Simulation summary

Q: What does r2SCAN+rVV10 give for the etch step (*C)2(*CH)CH + F2(g) → (*C)(*CH)CHF + *CF (F2 breaking the C-C back bond) on diamond(100)-(2×1), with one H on each dimer atom (1.01 nm² cell) (remark: other bonds change too)?
A: The length of the new C-F bond in the product (shorter of two) is 1.39 Å and the length of the new C-F bond in the product (longer of two) is 1.42 Å.